Computed values

Within r2SCAN+U+rVV10, Na2AgCrBr6 (space group R3) is found to have a NN Cr–Br separation of 2.54 Å, a NN Ag–Br separation of 2.78 Å and a NN Na–Br separation of 2.86 Å.